Calculated properties

Q: What does DFT (r2SCAN) give for an O atom (bonded to 2 In and 1 Ga; 3.81 Å from the defect) at interstitial H (charge -1; as H on metal; nearest metals In at 1.7 Å, Ga at 2.8 Å, Ga at 3.5 Å and Zn at 3.7 Å) in InGaZnO4 in a low-density amorphous state at 4.75 g/cm³ (remark: not checked against measurements; a learned potential made the glass; usually not the lowest form at this charge; without the cell's charged background, about 0.2 eV higher per unit of positive charge; with the core hole its sign may differ)?
A: The initial-state O 1s core-level binding energy shift relative to the O average in the defect-free film is -0.72 eV and the initial-state ΔBE(O 1s) vs. the same atom without the defect is -0.41 eV.